Task: estimate the HSE06 + spin-orbit coupling result for monoclinic GeIr2Se5 (space group No. 10).
Answer: ni at 900 K 1e+17 cm^-3